C54 TiSi2(100) surface (space group Fddd, no. 70), 3.6 Å thick film | LDA | mean density of states in a window of roughly ±0.2 eV centred on EF: 0.659 states/eV per atom
Au5Ag, thin (110)-oriented layer, t_film ≈ 8 Å, surface ∥ parent {210}_cubic, outermost Au → Pt | PBEsol (remark: doubtful) | mean density of states in a window of roughly ±0.2 eV centred on EF: 0.391 states/eV per atom
TaInS2(11-20) surface (space group P-6m2, no. 187), 8.3 Å thick film | PBEsol (remark: doubtful) | mean density of states in a window of roughly ±0.2 eV centred on EF: 0.558 states/eV per atom
CaCO, thin (100)-oriented layer, ~9 Å thick | PBE | mean density of states in a window of roughly ±0.2 eV centred on EF: 0.550 states/eV per atom
MoGe(001) surface (space group P213, no. 198), 10.0 Å thick film | PBEsol | mean density of states in a window of roughly ±0.2 eV centred on EF: 0.700 states/eV per atom
Ru(10-10) surface, 7.0 Å thick film | PBEsol | mean density of states in a window of roughly ±0.2 eV centred on EF: 1.381 states/eV per atom
RhPt (space group R-3m, no. 166) | PBE | mean density of states in a window of roughly ±0.2 eV centred on EF: 1.661 states/eV per atom | mean Fermi speed: 4.301 10⁵ m/s
PtNiGe2(010) surface (space group P21/m, no. 11), 3.6 Å thick film | PBE+rVV10L | mean density of states in a window of roughly ±0.2 eV centred on EF: 0.499 states/eV per atom